orthorhombic LaInS₃ [Pnma, No. 62]
functional: r2SCAN
crystal density: 5.23 g/cm^3
energy above the lowest-energy combination of other phases: 20 meV per atom
cohesive energy Ec: 4.67 eV/atom
measured: LaInS3 (orthorhombic, Pbam): density 4.71 g/cm³ (X-ray density)

triclinic La₃₆W₅SeO₇₂ [P1̄, No. 2]
functional: r2SCAN
crystal density: 6.52 g/cm^3
energy above the lowest-energy combination of other phases: 10 meV per atom
cohesive energy Ec: 6.84 eV/atom

orthorhombic SmRhBi [Pnma, No. 62]
functional: r2SCAN
crystal density: 11.06 g/cm^3
energy above the lowest-energy combination of other phases: 18 meV per atom
Fermi-level density of states: 0.55 per eV per atom

delafossite LuAgO₂
functional: r2SCAN
crystal density: 8.31 g/cm^3
energy above the lowest-energy combination of other phases: -4 meV per atom
cohesive energy Ec: 5.66 eV/atom